[r²SCAN+rVV10] InMe3 adsorbed on diamond(100)-(2×1), with one H on each dimer atom, 0.99 intact molecules per nm² (remark: not checked against measurements): Ead (negative values indicate attraction to the surface) = -0.51 eV
[r²SCAN+rVV10//rev-vdW-DF2] CH3C(O)CHCCH2 adsorbed on Al/Sc-terminated Al3Sc(111) (remark: the same calculation in rev-vdW-DF2 missed its lab check): adsorption energy, with more negative values meaning stronger binding = -3.47 eV, formation energy referenced to gas-phase CH₄, H₂O and H₂ = 4.65 eV
[RPBE//rev-vdW-DF2] MoCl5 adsorbed on Mo/Si-terminated tetragonal MoSi2(110) (remark: the same calculation in rev-vdW-DF2 missed its lab check): adsorption energy, with more negative values meaning stronger binding = -3.82 eV, ΔEf (vs. Mo(s), HCl(g), H₂(g)) = -4.30 eV
[ωB97M-V//r²SCAN+rVV10] PH₃ on am-SiO₂ with a surface Si-CH₃ concentration of 4.1×10¹⁴ cm⁻², 0.69 intact molecules per nm² (remark: not checked against measurements; one small patch, and a learned potential made the glass): Ead (negative values indicate attraction to the surface) = -0.34 eV